| Crystal | System | Method | Remark | Result |
|---|---|---|---|---|
| second transition state in the aqueous cleavage of the Si-Si bond of SiH2(OH)-Si(GeH3)3 (a cluster model of SiGe) by HF | 3 further explicit waters, etchant at 1 mol/L, associative path; at this point: Si-Si breaks | ωB97M-V/SMD//B3LYP-D4 | - | WBI(Si–Si_leaving) 0.15; IAO partial charge of the central Si 1.40 e; IAO atomic charge on the departing Si atom -0.38 e |
| hydrogenated amorphous silicon carbonitride (SiCN:H) with 21% H (modelled as Si46N32C26H28) | one H2 molecule, at one cell's lowest site, centred 2.16 Å from the nearest atom of the undisturbed glass, closest contact H to H 2.15 Å, at rest | r2SCAN+rVV10 | the glass is a bond-switching model; for the intact gas, which may also react with the glass | highest harmonic normal-mode frequency of the gas species with the glass network fixed 4270 cm^-1; 2nd highest harmonic frequency from the guest-only partial Hessian 500 cm^-1; harmonic vibrational frequency of the guest's 3rd highest mode with the glass atoms frozen 350 cm^-1; 4th highest harmonic frequency of the guest (host atoms fixed) 290 cm^-1; 5th highest harmonic frequency of the guest (host atoms fixed) 140 cm^-1 |